## AsCaS3 (space group R-3)
rev-vdW-DF2 results
CBM effective mass: 0.83 m0

## Mg4Nb2O9 (magnesium niobium oxide) (space group P321), P321 order with 50% unlike pairs
DFT-r2SCAN results
CBM effective mass: 2.84 m0

## Al5P2AsSb2 (space group P1)
DFT-r2SCAN results
CBM effective mass: 0.33 m0

## He (helium) (space group Fm-3m)
DFT (LDA) results
CBM effective mass: 1.10 m0

## SiTe2 (space group I4/mcm)
r2SCAN+D3(BJ) results
remark: doubtful: the gap is so narrow that the bands may be inverted
CBM effective mass: 0.37 m0

## monoclinic gallium(III) selenide, +5.4% shear strain between [100] and [010]
GLLB-SC results
CBM effective mass: 0.18 m0

## C6I6 (space group P21/c), -0.75% biaxial strain in the (001) plane
DFT (LDA) results
CBM effective mass: 0.71 m0

## AgBSe2 (space group C2/c)
v2-sregTM results
remark: doubtful
CBM effective mass: 0.45 m0

## La4SeS3O4 (space group Cm), at 2 GPa
PBEsol+D3 results
CBM effective mass: 0.50 m0

## Cl5STaTl2 (space group I4mm)
rMS-RPBEl results
remark: doubtful
CBM effective mass: 2.30 m0

## ordered PbHg1.5Zn0.5S3 (space group P3m1)
DFT-r2SCAN results
CBM effective mass: 0.20 m0

## Ag2CdSe3SiTe (space group Cm), at 1.5 GPa
DFT-PBEsol results
CBM effective mass: 0.07 m0

## PbZn3Te4 (space group R3m)
SCAN+rVV10 results
CBM effective mass: 0.50 m0

## Ag3PS4 (silver thiophosphate) (space group Pmn21), -3.6% uniaxial strain along [010], other dimensions held
DFT-PBEsol results
CBM effective mass: 0.21 m0

## Pb3STe2 (space group Immm), -1.5% biaxial strain in the (010) plane
DFT-HSE06 results
remark: doubtful
CBM effective mass: 0.16 m0

## C6H6N2O2Te (space group P-1), +2% biaxial strain in the (001) plane, other dimensions held
r2SCAN+D3(BJ) results
CBM effective mass: 2.10 m0

## Rb2PdHg2Cl8 (rubidium palladium mercury chloride) (space group C2/m)
WC results
CBM effective mass: 1.97 m0

## C14H14N4O4 (space group P-1), +3% biaxial strain in the (001) plane, other dimensions held
rVV10 results
remark: doubtful
CBM effective mass: 3.77 m0

## ordered Hg0.125Cd0.375Zn0.5Te (space group R3m), +1.2% shear strain between [0001] and [1-100]
AK13 results
CBM effective mass: 0.15 m0

## AlAs2B5N4 (space group R3)
DFT-PBEsol results
remark: doubtful: two programs disagree under PBEsol
CBM effective mass: 0.93 m0

## CaZnTeSO8 (space group P3m1)
DFT-PBEsol results
CBM effective mass: 0.46 m0

## BrLaNiO6 (space group P312)
DFT-r2SCAN results
remark: not the ground state
CBM effective mass: 1.25 m0

## Xe (space group Im-3m)
SCAN results
CBM effective mass: 0.46 m0

## C8H18N2Se4 (space group C2/m), on the lattice of C8H18N2S4
optB88-vdW results
CBM effective mass: 1.41 m0